First-principles data

hydroxylated α-cristobalite SiO₂(101) (single silanols, 4.9 OH/nm²), band of the Hf-N stretch of N bonded to two C and Hf (mixed with the rock of CH3 bonded to N; symmetric N-C stretch of CH3 bonded to N; one mode per cell) at the reacting site after the step O-Hf(C5H5)(NMe2)2* → O-HfH(C5H5)(NMe2)* + MeN=CH2 (earlier: HfCp(NMe2)3 binds at O-H and loses NMe2 as HNMe2), lateral cell size 1.6 nm²
functional: r2SCAN+rVV10
remark: the product may have lower forms
mean length of the stretching bonds: 2.002 Å
Cartesian force constant between the bond's two atoms (along the bond): 20.3 eV/Å²
share of the named motion in the band: 46 %